Simulation summary

r2SCAN gives a substitutional chlorine impurity (Cl_O) in amorphous InGaZnO<sub>4</sub> (charge +1, as a chloride ion, with Cl bonded to Ga at 2.37 Å, In at 2.43 Å, In at 2.58 Å) (remark: a learned potential made the glass; a lower form of another sort isn't counted) a maximum harmonic wavenumber ν̃_max of the defect atoms, host held fixed of 352 cm-1 and a Bader partial charge on that chlorine of -0.65 e. r2SCAN predicts that Cl_i defect in amorphous In-Ga oxide, cation ratio In:Ga = 1:5 (charge -1, as a chloride ion, with Cl bonded to Ga at 2.33 Å, Ga at 2.67 Å) (remark: a learned potential made the glass) has a maximum harmonic wavenumber ν̃_max of the defect atoms, host held fixed of 287 cm-1 and a Bader partial charge on that chlorine of -0.70 e.